We ran r²SCAN+U on Ni2CoTeO6 in #146 (at 600 K) and found that its cubic anharmonic force as a percentage of the harmonic force at classical thermal displacements is 20, its percentage contribution of four-phonon processes to the scattering of heat-carrying phonons is 8 and its percentage of κ_lat carried by phonon coherences is 8.